Relaxed structures from a DFT study of these cases:
- interstitial N in Rh2Si (Pnma)
- off-center N on Si's site in Rh2Si (Pnma)
- interstitial N next to a vacancy of Rh in Rh2Si (Pnma)
- off-center N on Rh's site in Rh2Si (Pnma)

They can include metastable forms and reference structures, such as a clean host or a free molecule. Learned potentials proposed many of the starting structures, and made any amorphous part.

A periodic cell (NRh127Si64), relaxed in r2SCAN:
192
Lattice="0 0 -14.7212 -10.9203 -7.8517 -7.3606 -10.9203 7.8517 7.3606" pbc="T T T"
Rh -11.078 -6.883 -20.664
Si -12.432 -4.907 -19.188
Si -6.966 -4.916 -19.201
Rh -10.056 -4.91 -18.929
Rh -11.796 -6.866 -17.897
Rh -13.513 -4.908 -16.962
Rh -8.048 -4.913 -16.984
Rh -10.771 -4.899 -16.16
Si -6.676 -2.908 -15.664
Si -12.141 -6.861 -15.51
Si -17.602 -2.952 -15.495
Si -12.141 -2.948 -15.506
Rh -14.518 -2.947 -15.235
Rh -9.023 -2.928 -15.242
N -5.458 -1.92 -14.844
Rh -7.274 -4.871 -14.252
Rh -12.785 -4.904 -14.209
Rh -18.239 -0.985 -14.207
Rh -12.778 -0.988 -14.205
Rh -1.937 -0.985 -14.221
Rh -7.344 -0.911 -14.233
Si -4.306 -0.878 -13.986
Si -9.658 -4.897 -13.944
Si -15.156 -0.987 -13.939
Si -9.71 -0.987 -13.938
Rh -11.057 -6.859 -13.288
Rh -16.519 -2.951 -13.278
Rh -11.051 -2.948 -13.288
Rh -16.519 0.98 -13.29
Rh -11.057 0.974 -13.271
Rh -5.629 1.025 -13.288
Rh -5.584 -3.054 -13.134
Rh -13.785 -2.943 -12.479
Rh -8.321 -2.947 -12.483
Rh -19.26 0.971 -12.491
Rh -13.78 0.968 -12.484
Rh -8.337 0.987 -12.482
Rh -2.886 1.001 -12.496
Si -12.427 -4.905 -11.827
Si -6.948 -4.913 -11.83
Si -17.892 -0.988 -11.829
Si -12.414 -0.985 -11.823
Si -6.988 -0.964 -11.81
Si -1.52 -0.975 -11.838
Si -12.423 2.939 -11.819
Si -6.988 2.956 -11.814
Rh -10.056 -4.905 -11.563
Rh -15.516 -0.987 -11.562
Rh -4.608 -0.97 -11.584
Rh -15.498 2.93 -11.584
Rh -10.045 2.945 -11.557
Rh -4.608 2.955 -11.55
Rh -10.039 -0.983 -11.55
Rh -11.793 -6.868 -10.527
Rh -17.255 -2.95 -10.536
Rh -11.776 -2.945 -10.524
Rh -6.328 -2.937 -10.509
Rh -17.248 0.974 -10.545
Rh -11.777 0.98 -10.52
Rh -6.332 0.989 -10.513
Si -14.879 -2.942 -10.26
Si -9.403 -2.948 -10.263
Si -20.34 0.981 -10.266
Si -14.87 0.974 -10.269
Si -3.956 0.985 -10.268
Si -9.404 0.982 -10.248
Rh -13.509 -4.903 -9.605
Rh -8.05 -4.91 -9.607
Rh -18.975 -0.979 -9.61
Rh -13.503 -0.984 -9.609
Rh -8.045 -0.983 -9.582
Rh -2.595 -0.975 -9.61
Rh -13.5 2.939 -9.601
Rh -8.054 2.948 -9.587
Rh -16.222 2.92 -8.851
Rh -10.784 -4.916 -8.802
Rh -16.243 -0.985 -8.808
Rh -10.774 -0.98 -8.798
Rh -5.317 -0.983 -8.802
Rh -10.783 2.945 -8.793
Rh -5.325 2.945 -8.794
Si -12.184 -6.877 -8.152
Si -17.599 0.983 -8.153
Si -12.161 4.915 -8.154
Si -17.616 -2.933 -8.148
Si -12.134 -2.942 -8.146
Si -6.681 -2.946 -8.125
Si -12.138 0.983 -8.136
Si -6.674 0.983 -8.124
Rh -14.506 -2.933 -7.881
Rh -9.057 -2.945 -7.879
Rh -19.971 0.99 -7.884
Rh -14.517 0.969 -7.887
Rh -9.052 0.981 -7.862
Rh -3.596 0.981 -7.883
Rh -14.536 4.847 -7.864
Rh -9.056 4.907 -7.876
Rh -12.78 -4.896 -6.846
Rh -7.336 -4.91 -6.843
Rh -18.253 -0.975 -6.849
Rh -12.778 -0.979 -6.846
Rh -7.315 -0.981 -6.835
Rh -1.855 -0.978 -6.849
Rh -12.803 2.947 -6.842
Rh -7.328 2.941 -6.825
Si -9.708 -4.912 -6.585
Si -15.157 -0.984 -6.58
Si -9.693 -0.982 -6.574
Si -4.233 -0.981 -6.569
Si -15.185 2.886 -6.574
Si -9.701 2.949 -6.575
Si -4.237 2.938 -6.577
Si -9.69 6.87 -6.579
Rh -16.529 -2.938 -5.925
Rh -11.063 -2.944 -5.922
Rh -5.586 -2.944 -5.931
Rh -16.527 0.978 -5.917
Rh -11.065 0.992 -5.918
Rh -5.593 0.972 -5.901
Rh -11.08 4.921 -5.937
Rh -13.799 -2.946 -5.123
Rh -8.337 -2.928 -5.128
Rh -19.245 1.005 -5.133
Rh -13.795 0.968 -5.122
Rh -8.315 0.963 -5.085
Rh -2.862 0.977 -5.136
Rh -13.785 4.901 -5.11
Rh -8.337 4.906 -5.124
Si -17.898 -0.977 -4.462
Si -12.443 -0.987 -4.462
Si -1.509 -0.984 -4.462
Si -12.44 2.942 -4.455
Si -6.933 -0.975 -4.439
Si -6.955 2.91 -4.441
Rh -15.52 -0.986 -4.197
Rh -10.082 -0.982 -4.206
Rh -4.564 -0.993 -4.185
Rh -15.476 2.915 -4.154
Rh -10.063 2.948 -4.2
Rh -4.58 2.94 -4.195
Rh -10.066 6.871 -4.205
Rh -11.789 -2.951 -3.168
Rh -6.303 -2.976 -3.228
Rh -17.255 -2.94 -3.157
Rh -17.251 0.975 -3.161
Rh -11.8 0.981 -3.163
Rh -11.791 4.911 -3.161
Rh -6.263 0.978 -3.112
Si -14.878 -2.943 -2.895
Si -9.412 -2.945 -2.907
Si -20.333 0.985 -2.905
Si -14.869 0.953 -2.88
Si -9.434 0.986 -2.9
Si -3.902 0.96 -2.922
Si -14.871 4.916 -2.905
Si -9.414 4.91 -2.908
Rh -8.049 -0.98 -2.265
Rh -18.977 -0.98 -2.237
Rh -13.507 -0.993 -2.234
Rh -2.582 -1.004 -2.249
Rh -13.504 2.942 -2.222
Rh -8.045 2.936 -2.241
Rh -10.775 2.943 -1.454
Rh -10.782 6.883 -1.451
Rh -16.237 -0.981 -1.437
Rh -10.781 -0.987 -1.443
Rh -16.24 2.943 -1.428
Rh -5.324 2.982 -1.436
Si -17.603 0.982 -0.781
Si -12.128 0.978 -0.776
Si -6.704 1.032 -0.792
Si -12.127 4.909 -0.78
Rh -19.974 0.981 -0.523
Rh -14.504 0.976 -0.51
Rh -9.076 0.984 -0.52
Rh -3.64 1.002 -0.544
Rh -14.499 4.911 -0.525
Rh -9.071 4.919 -0.525
Rh -12.767 2.941 0.517
Rh -7.352 2.968 0.52
Si -15.143 2.946 0.769
Si -9.72 2.951 0.774
Si -4.238 2.966 0.784
Si -9.706 6.881 0.776
Rh -11.056 4.913 1.445
Rh -13.777 4.904 2.229
Rh -8.336 4.924 2.241
Rh -10.055 6.883 3.162
Rh -11.776 4.902 4.194
Si -14.858 4.895 4.448
Si -9.408 4.913 4.462
Rh -10.789 6.875 5.937

A periodic cell (NRh127Si64), relaxed in r2SCAN:
192
Lattice="0 0 -14.7212 -10.9203 -7.8517 -7.3606 -10.9203 7.8517 7.3606" pbc="T T T"
Rh -11.025 -6.797 -20.639
Si -12.413 -4.9 -19.185
Si -7.001 -4.917 -19.174
Rh -10.032 -4.896 -18.901
Rh -11.779 -6.866 -17.89
Rh -13.511 -4.909 -16.965
Rh -8.06 -4.909 -16.938
Rh -10.795 -4.916 -16.166
N -3.463 -2.458 -16.207
Si -12.142 -6.874 -15.503
Si -6.759 -2.981 -15.51
Si -17.618 -2.947 -15.5
Si -12.137 -2.943 -15.498
Rh -14.511 -2.944 -15.239
Rh -9.1 -2.941 -15.229
Rh -12.782 -4.906 -14.2
Rh -7.37 -4.918 -14.183
Rh -18.275 -0.989 -14.207
Rh -12.785 -0.98 -14.205
Rh -7.343 -0.964 -14.22
Rh -1.745 -0.944 -14.175
Si -9.732 -4.915 -13.951
Si -15.157 -0.987 -13.941
Si -9.708 -0.971 -13.936
Si -4.104 -0.991 -13.838
Rh -5.542 -2.938 -13.394
Rh -11.061 -6.875 -13.276
Rh -16.53 -2.944 -13.29
Rh -11.07 -2.94 -13.267
Rh -16.523 0.959 -13.299
Rh -11.063 0.985 -13.281
Rh -5.6 0.974 -13.269
Rh -13.797 -2.945 -12.474
Rh -8.318 -2.919 -12.492
Rh -19.255 0.987 -12.498
Rh -13.794 0.971 -12.477
Rh -8.339 0.994 -12.477
Rh -2.868 0.971 -12.475
Si -12.408 -4.89 -11.828
Si -6.975 -4.901 -11.823
Si -17.905 -0.99 -11.83
Si -12.429 -0.987 -11.824
Si -6.975 -0.969 -11.832
Si -1.52 -0.985 -11.799
Si -12.439 2.944 -11.82
Si -6.968 2.948 -11.818
Rh -10.013 -4.889 -11.569
Rh -15.529 -0.99 -11.558
Rh -10.048 -0.973 -11.554
Rh -15.545 2.895 -11.57
Rh -4.594 2.946 -11.554
Rh -10.075 2.956 -11.55
Rh -4.607 -0.984 -11.533
Rh -11.74 -6.813 -10.546
Rh -17.262 -2.953 -10.526
Rh -11.769 -2.941 -10.523
Rh -6.322 -2.94 -10.54
Rh -17.288 0.96 -10.532
Rh -11.78 0.964 -10.532
Rh -6.333 0.987 -10.517
Si -14.887 -2.944 -10.252
Si -9.39 -2.934 -10.267
Si -20.325 0.97 -10.27
Si -3.959 0.984 -10.254
Si -14.917 0.948 -10.247
Si -9.419 0.999 -10.245
Rh -13.503 -4.895 -9.597
Rh -8.038 -4.9 -9.595
Rh -18.984 -0.998 -9.597
Rh -13.511 -0.99 -9.602
Rh -8.043 -0.978 -9.598
Rh -2.589 -0.978 -9.596
Rh -13.52 2.871 -9.619
Rh -8.056 2.958 -9.596
Rh -10.766 -4.892 -8.803
Rh -16.246 -0.982 -8.801
Rh -10.772 -0.981 -8.796
Rh -5.321 -0.972 -8.796
Rh -10.788 2.93 -8.813
Rh -5.326 2.948 -8.79
Rh -16.261 2.909 -8.729
Si -12.138 -6.845 -8.168
Si -6.666 -2.94 -8.153
Si -12.755 4.948 -8.154
Si -17.611 -2.95 -8.141
Si -12.142 -2.942 -8.14
Si -17.612 0.979 -8.14
Si -12.142 0.973 -8.148
Si -6.678 0.99 -8.129
Rh -14.52 -2.943 -7.872
Rh -9.042 -2.935 -7.878
Rh -19.99 0.965 -7.882
Rh -14.512 0.975 -7.871
Rh -9.05 0.979 -7.873
Rh -3.593 0.986 -7.873
Rh -9.076 4.907 -7.874
Rh -7.306 -4.905 -6.85
Rh -1.867 -0.983 -6.853
Rh -12.761 2.966 -6.88
Rh -12.788 -4.899 -6.844
Rh -18.249 -0.988 -6.844
Rh -12.787 -0.986 -6.842
Rh -7.312 -0.98 -6.838
Rh -7.349 2.947 -6.833
Si -9.677 -4.887 -6.581
Si -15.165 -0.982 -6.58
Si -9.689 -0.984 -6.573
Si -4.242 -0.979 -6.566
Si -4.235 2.949 -6.574
Si -15.104 2.994 -6.598
Si -9.74 2.952 -6.606
Si -9.75 6.868 -6.606
Rh -16.525 -2.946 -5.917
Rh -11.059 -2.946 -5.916
Rh -5.596 -2.942 -5.915
Rh -16.519 0.993 -5.933
Rh -11.046 0.961 -5.929
Rh -5.597 0.993 -5.914
Rh -11.08 4.895 -5.916
Rh -13.819 4.929 -5.206
Rh -13.792 -2.942 -5.116
Rh -8.325 -2.94 -5.13
Rh -19.254 0.96 -5.122
Rh -13.787 1.006 -5.14
Rh -8.317 0.964 -5.102
Rh -2.869 0.977 -5.114
Rh -8.341 4.901 -5.125
Si -17.885 -0.986 -4.463
Si -12.428 -0.977 -4.465
Si -1.483 -0.977 -4.492
Si -12.434 2.952 -4.481
Si -6.958 -0.986 -4.443
Si -6.974 2.916 -4.447
Rh -15.51 -0.97 -4.203
Rh -10.05 -0.987 -4.186
Rh -4.586 -0.985 -4.181
Rh -10.057 2.939 -4.208
Rh -4.604 2.949 -4.195
Rh -15.517 2.966 -4.226
Rh -10.062 6.868 -4.217
Rh -6.35 -2.965 -3.151
Rh -17.241 -2.941 -3.16
Rh -11.784 -2.941 -3.16
Rh -17.246 0.987 -3.173
Rh -11.792 0.984 -3.176
Rh -11.794 4.902 -3.188
Rh -6.303 0.962 -3.116
Si -14.87 -2.94 -2.899
Si -9.402 -2.935 -2.899
Si -20.309 0.976 -2.902
Si -14.873 0.995 -2.914
Si -9.418 0.977 -2.896
Si -3.958 1.025 -2.896
Si -14.854 4.905 -2.93
Si -9.418 4.901 -2.903
Rh -2.511 -0.833 -2.308
Rh -13.514 2.945 -2.254
Rh -18.965 -0.987 -2.237
Rh -13.512 -0.978 -2.245
Rh -8.031 -0.988 -2.218
Rh -8.052 2.936 -2.236
Rh -16.237 2.94 -1.458
Rh -10.782 2.943 -1.453
Rh -10.787 6.857 -1.454
Rh -16.243 -0.983 -1.437
Rh -10.786 -0.968 -1.442
Rh -5.316 2.946 -1.431
Rh -5.153 -1.217 -1.267
Si -17.603 0.975 -0.788
Si -12.143 0.981 -0.787
Si -6.657 0.969 -0.763
Si -12.147 4.901 -0.787
Rh -19.974 0.987 -0.523
Rh -14.515 0.979 -0.527
Rh -9.055 0.986 -0.52
Rh -3.6 0.973 -0.493
Rh -14.525 4.907 -0.532
Rh -9.068 4.9 -0.509
Rh -12.787 2.939 0.509
Rh -7.325 2.94 0.52
Si -15.168 2.937 0.768
Si -9.704 2.943 0.782
Si -4.239 2.941 0.789
Si -9.706 6.861 0.778
Rh -11.075 4.906 1.455
Rh -13.794 4.891 2.217
Rh -8.338 4.901 2.254
Rh -10.056 6.857 3.17
Si -14.929 4.825 4.316
Rh -11.827 4.918 4.256
Si -9.455 4.907 4.489
Rh -10.775 6.877 5.906
